Computed values

Within r²SCAN+SOC, the (100) surface of Nb2WSi2 (P4/mbm) (6.6 Å film) is found to have a surface energy of 2.5 J m-2.

Within HSE, the (001) face of monoclinic CoPd₂ intermetallic (C2/m) (11.9-Å-thick slab) (remark: doubtful: it includes the strain energy of another functional's geometry) is found to have a surface energy of 1.0 J m-2.

The (110) face of orthorhombic yttrium tungsten carbide YWC₂ (Pnma) (7.2-Å-thick slab) was studied in HSE12s+SOC (remark: doubtful: it includes the strain energy of another functional's geometry), where its surface energy equals 2.5 J m-2.

The (001) face of monoclinic TaW₄Mo intermetallic (P2₁/m) (15.5-Å-thick slab) was studied in HSE (remark: doubtful: it includes the strain energy of another functional's geometry), where its surface energy equals 3.6 J m-2.

The (100) surface of HfSe (I41md) (8.8 Å film) was studied in r²SCAN+rVV10, where its surface energy equals 1.7 J m-2.

The (010) face of monoclinic B₄P₂AsSb (Cm) (8.4-Å-thick slab) was studied in optB88-vdW (remark: doubtful: it includes the strain energy of another functional's geometry), where its surface energy equals 1.6 J m-2.

Within GGA-PBEsol, the (110) face of tetragonal Y₃Rh₂Sn intermetallic (P4/mmm) (9.5-Å-thick slab) is found to have a surface energy of 1.2 J m-2.

Within PET-MAD-S 1.6 (machine-learned potential), the (112̄0) face of trigonal Zr₄Sb₂AsP (P3̄m1) (7.7-Å-thick slab) is found to have a surface energy of 1.5 J m-2.

The (112̄0) face of rhombohedral yttrium nickel zinc oxide Y₂NiZnO₆ (R3̄) (10.9-Å-thick slab) was studied in DFT-LDA (remark: doubtful: it includes the strain energy of another functional's geometry), where its surface energy equals 1.5 J m-2.

The (010) face of orthorhombic hafnium zirconium nitride HfZr₃N₂ (Amm2) (3.8-Å-thick slab) was studied in r²SCAN, where its surface energy equals 2.2 J m-2.

Within HSEsol, the (101̄0) face of rhombohedral RuCuZn₂ intermetallic (R3̄m) (7.7-Å-thick slab) (remark: doubtful: it includes the strain energy of another functional's geometry) is found to have a surface energy of 1.7 J m-2.

Within rSCAN, the (110) face of Heusler Co₂MnGa (8.0-Å-thick slab) (remark: doubtful: it includes the strain energy of another functional's geometry) is found to have a surface energy of 2.2 J m-2.

The (001) surface of SrGeN2 (P21/c) (13.1 Å film) was studied in HSE, where its surface energy equals 1.2 J m-2.

The (100) face of tetragonal hafnium copper silicide HfCu₂Si₂ (I4/mmm) (7.4-Å-thick slab) was studied in GGA-PBEsol, where its surface energy equals 2.0 J m-2.

The (110) surface of Ca3Zn2Ga (P4/mmm) (5.1 Å film) was studied in N12 (remark: doubtful: it includes the strain energy of another functional's geometry), where its surface energy equals 0.7 J m-2.

The (001) surface of Rb2HgGeSe4 (I-42m) (17.3 Å film) was studied in r²SCAN+D3(BJ)+SOC (remark: doubtful: it includes the strain energy of another functional's geometry), where its surface energy equals 0.7 J m-2.

Within GGA-PBEsol, the (001) face of tetragonal Ti₄Nb₃ intermetallic (I4/mmm) (11.1-Å-thick slab) is found to have a surface energy of 2.7 J m-2.

The (010) face of monoclinic CaMg₃Zn intermetallic (P2₁/m) (8.5-Å-thick slab) was studied in PET-MAD-S 1.6 (machine-learned potential), where its surface energy equals 0.8 J m-2.

Within r²SCAN, the (101) face of tetragonal zirconium tantalum germanide Zr₂TaGe₂ (P4/mbm) (9.9-Å-thick slab) is found to have a surface energy of 2.3 J m-2.

Within MACE-MPA-0 (machine-learned potential), the (001) face of orthorhombic MoCoNi₂ intermetallic (Cmcm) (8.3-Å-thick slab) is found to have a surface energy of 2.4 J m-2.

The (110) face of tetragonal ZrPt₅Zn₄ intermetallic (P4/mmm) (4.1-Å-thick slab) was studied in GGA-PBEsol, where its surface energy equals 1.8 J m-2.

The (10-10) surface of LiYCu2P2 (P-3m1) (6.8 Å film) was studied in r²SCAN+rVV10, where its surface energy equals 1.8 J m-2.

Within GGA-PBEsol, the (100) face of monoclinic MnAu₆Ag₂ intermetallic (C2/m) (8.6-Å-thick slab) is found to have a surface energy of 1.3 J m-2.

The (110) face of Heusler TaCo₂Ga (8.3-Å-thick slab) was studied in PET-OMat-S (machine-learned potential), where its surface energy equals 1.9 J m-2.